First-principles data

At the r2SCAN+rVV10 level, C22H30MgO10 [P-1] shows a hole mass (at 12° from b) of 6.7 m_e, a hole mass (at 17° from the normal to the bc plane) of 30 m_e and a hole mass (at 15° from the normal to the ab plane) of 46 m_e.